Nd2Ru2O7 in Fd-3m
functional: r2SCAN meta-GGA
remark: without LO-TO splitting
highest-frequency Γ mode without LO–TO splitting: 639 cm-1